First-principles data

formula & space group & system & method & remark & result \\
\hline
F-43m phase of GaAs with Ca-for-Ga substitution at 6.25% of the Ga positions (doping level 1.4×10²¹ cm⁻³) & - & neutral dopants on a regular lattice, r2SCAN cell of the dopant-free crystal, SOC off & LAK on r²SCAN geometries & the same calculation in HSE06 missed its lab check; the mass is rough, as the band is strongly mixed & hole optical effective mass 0.731 m_0; unscreened Drude plasma energy 1.61 eV \\
hydroxylated (101) face of α-cristobalite SiO$_{2}$ with 4.9 OH nm⁻² present as single silanols & - & band of the antisymmetric Si-O stretch of O bonded to two Si (one mode per cell) at the reacting site before the step O-SiMe3* + SiH2Cl2 → O-SiH2Cl* + SiMe3Cl (earlier: SiMe3(NMe2) binds at O-H and loses NMe2 as HNMe2), lateral cell size 1.6 nm² & rev-vdW-DF2 & not checked against measurements & IR intensity per cell with the field normal to the surface 300 km/mol \\
gaseous MnCp(CO)(SMe2) & - & name: carbonyl(cyclopentadienyl)(dimethyl sulfide)manganese & r²SCAN-D4//ωB97X-D3(BJ) & the singlet is spin-contaminated, so the true gap is probably about twice this & singlet energy relative to the triplet (without ZPE) 0.20 eV \\
4H-SiC & P6$_{3}$mc & substitutional magnesium impurity at the silicon site adjacent to a substitutional magnesium impurity at the silicon site, hexagonal and quasi-cubic Si sites, net spin 3 μB at charge -1 and 2 μB at charge -2, metastable configuration at charge -2 & r²SCAN & the spin is unsure; the pair isn't bound at some charges; such energies were too low in their lab check & photon energy of vertical emission on electron capture at charge -1, if radiative 1.56 eV; vertical optical transition energy for electron ionization at q = -2 1.98 eV; E$_{em}$ for hole capture at q = -2 (vertical, if radiative) 0.63 eV; vertical optical transition energy for hole ionization at q = -1 1.04 eV \\
the reaction W(CO)6(g) + 2 (CH3)2NNH2(g) → W(s) + 3 CH3NCH2(g) + 3 CO2(g) + HCN(g) & - & - & CCSD(T) with measured sublimation enthalpies & - & reaction enthalpy at 298 K -0.28 eV \\
La-doped m-ZrO$_{2}$ (P21/c), 6.25 cat% La, with 1.56% compensating O vacancies & - & film constrained in plane to the (111) net of the polar phase, biaxially strained by +2%, own lowest-energy orientation, alloy modeled by one Zr$_{30}$La$_{2}$O$_{63}$ SQS & r²SCAN & not checked against measurements & relative energy (polar Pca2_1 film = 0) -4.3 meV per formula unit \\
bare Au(111) surface & - & ordered monolayer of the carboxylic acid C12H25NO2 (R-COOH → RCOO* + ½ H2, R = 11-aminoundecyl), 3.92 molecules/nm², 2 per cell & rev-vdW-DF2 & this kind of calculation missed its lab check; without the herringbone reconstruction & d$_{SAM}$ (top uncoated-surface atom to top adsorbate atom, excl. H) 12.6 Å \\
BaF2 & Fm-3m & fluorite-type structure, in shear on (001) along [100], other stresses relaxed & r²SCAN & past the first instability in r2SCAN & effective elastic constant of the slowest sound wave at shear strain γ = 31.5% 1.4 GPa; effective elastic constant of the slowest sound wave at shear strain γ = 35% -5.3 GPa \\